We ran optB88-vdW//rev-vdW-DF2 on an adlayer of atomic Ir on Ir(100) (1.19 nm² cell) (remark: not checked against measurements; lies above a mixture of thinner and denser layers in rev-vdW-DF2) and found that its mean formation energy per adsorbate at 2.5 per nm², against Ir(s) is 0.37 eV, its mean formation energy per adsorbate at 5.0 per nm², against Ir(s) is 0.28 eV, its mean formation energy per adsorbate at 7.6 per nm², against Ir(s) is 0.19 eV and its mean formation energy per adsorbate at 10.1 per nm², against Ir(s) is 0.10 eV.
When an adlayer of atomic Cl on Al-terminated D023-ZrAl3(110) (1.47 nm² cell) is calculated with optB88-vdW//rev-vdW-DF2 (remark: not checked against measurements), the average formation energy per adsorbate with respect to Cl2 gas, 9.5 adsorbates/nm² is -2.27 eV and the average formation energy per adsorbate with respect to Cl2 gas, 10.2 adsorbates/nm² is -2.23 eV.
We ran r2SCAN+rVV10//rev-vdW-DF2 on SiH on Ti5Si3(0001) with mixed Si/Ti termination (1.44 nm² cell) (remark: not checked against measurements; run without spin, with rev-vdW-DF2's change with spin added; the program warned about an electronic state) and found that its mean formation energy per adsorbate at 0.7 per nm², against SiH4(g) and H2(g) is -0.85 eV, its mean formation energy per adsorbate at 4.2 per nm², against SiH4(g) and H2(g) is -0.79 eV and its mean formation energy per adsorbate at 13.9 per nm², against SiH4(g) and H2(g) is -0.38 eV.
When atomic O adlayer on Rh(100) (1.16 nm² cell) is calculated with r2SCAN+rVV10//rev-vdW-DF2 (remark: the surface itself rearranges), the average formation energy per adsorbate with respect to O2 gas, 5.2 adsorbates/nm² is -2.22 eV, the average formation energy per adsorbate with respect to O2 gas, 7.7 adsorbates/nm² is -2.14 eV and the average formation energy per adsorbate with respect to O2 gas, 10.3 adsorbates/nm² is -1.93 eV.
We ran rev-vdW-DF2 on an Al/Cu-terminated θ-CuAl2(101) slab with adsorbed CN (1.41 nm² cell) (remark: not checked against measurements; the surface itself rearranges; at best metastable in rev-vdW-DF2) and found that its adlayer formation energy per adsorbate at 5.7 nm⁻², from CH4(g), NH3(g) and H2(g) is 2.30 eV.
When an adlayer of RuCp on Al/Ru-terminated RuAl(110) (1.77 nm² cell) is calculated with optB88-vdW//rev-vdW-DF2 (remark: not checked against measurements), the mean reaction energy per adsorbate for forming the adlayer from Ru(s), CH4(g) and H2(g), at 0.6 nm⁻² is 4.86 eV, the mean reaction energy per adsorbate for forming the adlayer from Ru(s), CH4(g) and H2(g), at 1.1 nm⁻² is 4.84 eV, the mean reaction energy per adsorbate for forming the adlayer from Ru(s), CH4(g) and H2(g), at 1.7 nm⁻² is 4.86 eV, the mean reaction energy per adsorbate for forming the adlayer from Ru(s), CH4(g) and H2(g), at 2.3 nm⁻² is 4.89 eV, the mean reaction energy per adsorbate for forming the adlayer from Ru(s), CH4(g) and H2(g), at 2.8 nm⁻² is 4.99 eV and the mean reaction energy per adsorbate for forming the adlayer from Ru(s), CH4(g) and H2(g), at 3.4 nm⁻² is 5.05 eV.
We ran RPBE//rev-vdW-DF2 on nickel adatom layer on the aluminum-terminated Ni2Al3(10-11) surface (1.21 nm² cell) (remark: not checked against measurements; lies above a mixture of thinner and denser layers in rev-vdW-DF2) and found that its mean formation energy per adsorbate at 14.9 per nm², against Ni(s) is -0.18 eV and its mean formation energy per adsorbate at 16.5 per nm², against Ni(s) is -0.14 eV.
We ran r2SCAN+rVV10//rev-vdW-DF2 on an adlayer of PtCp on Pt(111) (1.69 nm² cell) (remark: not checked against measurements; at best metastable in rev-vdW-DF2; a forced packing, past saturation) and found that its mean reaction energy per adsorbate for forming the adlayer from Pt(s), CH4(g) and H2(g), at 5.9 nm⁻² is 6.80 eV.
We ran r2SCAN+rVV10//rev-vdW-DF2 on an adlayer of Cp on Al/Cu-terminated η2-CuAl(001) (axes b < c < a) (1.23 nm² cell) (remark: not checked against measurements) and found that its mean formation energy per adsorbate at 0.8 per nm², against CH4(g) and H2(g) is 5.51 eV, its mean formation energy per adsorbate at 1.6 per nm², against CH4(g) and H2(g) is 5.59 eV, its mean formation energy per adsorbate at 2.4 per nm², against CH4(g) and H2(g) is 5.61 eV, its mean formation energy per adsorbate at 3.2 per nm², against CH4(g) and H2(g) is 5.76 eV, its mean formation energy per adsorbate at 4.1 per nm², against CH4(g) and H2(g) is 6.08 eV and its mean formation energy per adsorbate at 4.9 per nm², against CH4(g) and H2(g) is 6.34 eV.
We ran r2SCAN+rVV10//rev-vdW-DF2 on oxygen adatom layer on the aluminum-terminated NiAl(100) surface (1.0 nm² cell) (remark: not checked against measurements; lies above a mixture of thinner and denser layers in rev-vdW-DF2) and found that its average formation energy per adsorbate with respect to O2 gas, 4.0 adsorbates/nm² is -4.24 eV.